DFT results

When magnesium aluminum oxide (Imma, #74) is calculated with r²SCAN+D3(BJ)-ATM, the theoretical band gap is 5.7 eV.
We ran TASK on ZrPdSn (F-43m) (+2% biaxial strain in the (111) plane) and found that its theoretical band gap is 0.4 eV.
When BaLu3 (P4/mmm, #123) is calculated with HSE06 hybrid DFT, the theoretical band gap is 0.0 eV.
We ran optPBE-vdW on ScCu4Cd (F-43m, #216) (ε_biax = +2.4% in the (110) plane) and found that its theoretical band gap is 0.0 eV.
We ran HSE06 hybrid DFT on YAlN2 (P3m1, #156) (biaxially strained by -1.5% in the (10-10) plane, cell otherwise fixed) and found that its theoretical band gap is 3.0 eV.
When ScZr3Al2 (P-4m2, #115) (fixed ScZr3Sn2 cell) is calculated with MS0, the theoretical band gap is 0.0 eV.
We ran HSE06 hybrid DFT on ScZrRuFe (F-43m, #216) (ε_biax = -1.5% in the (001) plane) and found that its theoretical band gap is 0.0 eV.
When BiSbO3 (Pna21, #33) is calculated with HSE06 hybrid DFT, the theoretical band gap is 3.4 eV.
We ran HSE06 hybrid DFT on rutile-type ruthenium oxide (+1.12% shear deformation between [100] and [001]) and found that its theoretical band gap is 0.0 eV. In experiments on unstrained RuO2 (rutile, P42/mnm), the band gap is 0 eV (metallic, no gap).
When GaScInN3 (Imm2) is calculated with HSE06 hybrid DFT, the theoretical band gap is 2.4 eV.
When MgCdZn2Se2S2 (C2, #5) (ε_biax = -0.75% in the (001) plane) is calculated with DFT-LDA, the theoretical band gap is 1.4 eV.
We ran mBEEF on Al2SiO5 (Pnnm) and found that its theoretical band gap is 5.8 eV. Measurements on it find a band gap of 9.2 eV (andalusite, 300 K, normal-incidence specular reflectance).